DFT results

| Compound | Symmetry | Method | E_surf [J m⁻²] |
|---|---|---|---|
| tetragonal Mn2Pd9Ta (114) | #139 | r2SCAN meta-GGA | 1.72 |